Computed values

[HSE06 ΔSCF on r2SCAN+rVV10 geometries] dehydrated amorphous SiO₂ with strained, exposed Si sites and 1.4 free OH/nm², Si atom (in C6H15O3Si; bonded to 3 O, and to O of the surface) of reacted Si(OEt)4 (split into C6H15O3Si (on O) and C2H5O (on Si)), adsorbed at an areal density of 0.69/nm² (remark: not checked against measurements; one small patch, and a learned potential made the glass; the surface is metastable, as it has a lower form; other products may be lower): core-level Si 2p3/2 binding-energy shift (relative to Si bonded to 4 O in gaseous Si(OEt)4) = 0.75 eV